| formula | space group | case | functional | remark | surface energy [J/m2] |
|---|---|---|---|---|---|
| (100) monoclinic BaMnAs$_2$O$_8$ surface | C2/m, monoclinic | 4.0 Å slab | r²SCAN+rVV10 | not the ground state | 1.60 |
| Cu2HgGeS3Te | Cm | (010) surface, 4.0 Å film | optB88-vdW | doubtful: it includes the strain energy of another functional's geometry | 0.49 |
| (010) orthorhombic Zr$_2$ZnAl surface | Amm2, orthorhombic | 6.7 Å slab | DFT (r2SCAN) | - | 1.77 |
| (100) tetragonal Sc$_2$FeAl$_4$Ge$_2$ surface | I4/mmm, tetragonal | 8.0 Å slab | DFT (PBEsol) | - | 1.59 |
| (010) orthorhombic SrSiO$_3$ surface | Pna2$_1$, orthorhombic | 22.5 Å slab | MACE-MPA-0 (machine-learned potential) | - | 0.66 |
| (100) orthorhombic Zr$_3$SiO surface | Cmcm, orthorhombic | 7.0 Å slab | DFT (PBEsol) | - | 2.14 |
| YTaO4 | Pmn21 | (100) surface, 8.9 Å film | r²SCAN+rVV10 | - | 1.36 |
| (010) orthorhombic Au$_7$Zn$_2$Ga$_2$ surface | Imm2, orthorhombic | 12.4 Å slab | HISS | doubtful: it includes the strain energy of another functional's geometry | 0.68 |
| (100) monoclinic Mg$_3$La$_2$Pd$_2$ surface | C2/m, monoclinic | 14.4 Å slab | MACE-MPA-0 (machine-learned potential) | - | 0.92 |
| (10-10) trigonal Fe$_5$Sn surface | P-3m1, trigonal | 7.1 Å slab | DFT (PBEsol) | - | 2.35 |
| (001) monoclinic Mg$_5$Pd$_6$Sn surface | P2/m, monoclinic | 6.6 Å slab | hybrid DFT (HSE06) | doubtful: it includes the strain energy of another functional's geometry | 1.17 |
| (100) monoclinic Sn$_5$SSe$_4$ surface | C2/m, monoclinic | 12.1 Å slab | DFT (LDA) | doubtful: it includes the strain energy of another functional's geometry | 0.49 |
| (100) tetragonal CsAgCdTe$_2$ surface | I-4m2, tetragonal | 9.1 Å slab | DFT (PBEsol) | - | 0.29 |
| (110) tetragonal Cs$_4$CrTe$_4$ surface | I-42m, tetragonal | 5.3 Å slab | DFT (PBEsol) | - | 0.21 |
| (010) monoclinic SrMg$_3$SnN$_4$ surface | Cm, monoclinic | 3.4 Å slab | DFT (PBEsol) | - | 1.35 |
| (001) orthorhombic Sc$_2$Se$_3$ surface | Fddd, orthorhombic | 5.7 Å slab | DFT (PBEsol) | - | 0.57 |
| (001) monoclinic Cr$_2$AgS$_4$ surface | C2/m, monoclinic | 5.3 Å slab | DFT (r2SCAN) | doubtful: it includes the strain energy of another functional's geometry | 1.24 |
| (100) monoclinic InGa$_2$P$_3$ surface | C2/m, monoclinic | 6.0 Å slab | PET-OMat-S (machine-learned potential) | - | 0.62 |
| (100) tetragonal FrAuI$_2$Cl surface | I4/mmm, tetragonal | 16.2 Å slab | PET-MAD-S 1.6 (machine-learned potential) | - | 0.21 |
| (110) monoclinic Ti$_4$TaAl$_5$ surface | P2/m, monoclinic | 10.3 Å slab | hybrid DFT (HSE06) | doubtful: it includes the strain energy of another functional's geometry | 2.28 |
| Sc6Zr2Ag | P-62m | (10-10) surface, 21.8 Å film | hybrid DFT (HSE06) | doubtful: it includes the strain energy of another functional's geometry | 1.55 |
| SrZnGa | Imm2 | (100) surface, 9.2 Å film | PET-MAD-S 1.6 (machine-learned potential) | - | 0.90 |
| (100) orthorhombic IrPdGe$_2$ surface | Pmn2$_1$, orthorhombic | 7.3 Å slab | DFT (r2SCAN) | - | 1.60 |
| (10-10) hexagonal Sc$_3$AgAl$_3$Ge$_2$ surface | P-62m, hexagonal | 5.8 Å slab | r²SCAN+D3(BJ) | - | 1.46 |
| ThOsSi3 | I4mm | (100) surface, 6.3 Å film | hybrid DFT (HSE06) | doubtful: it includes the strain energy of another functional's geometry | 1.70 |
| (10-10) trigonal Ga$_5$AlN$_3$As$_3$ surface | P31m, trigonal | 5.3 Å slab | PET-MAD-S 1.6 (machine-learned potential) | - | 0.33 |
| Li2BrI | I-42d | (110) surface, 8.6 Å film | DFT (r2SCAN) | - | 0.18 |
| (001) monoclinic IrPtGe$_2$ surface | P2$_1$/m, monoclinic | 18.6 Å slab | DFT (r2SCAN) | - | 1.59 |
| (100) monoclinic InGaTe$_3$ surface | C2, monoclinic | 12.8 Å slab | DFT (PBEsol) | - | 0.30 |
| V3B3C | Cmcm | (001) surface, 4.4 Å film | optB88-vdW | doubtful: it includes the strain energy of another functional's geometry | 3.68 |
| (001) tetragonal Y$_2$SiS surface | I4$_1$/amd, tetragonal | 11.3 Å slab | DFT (PBEsol) | - | 0.83 |
| (110) cubic VMo surface | Pm-3m, cubic | 10.7 Å slab | HISS+SOC | doubtful: it includes the strain energy of another functional's geometry | 3.19 |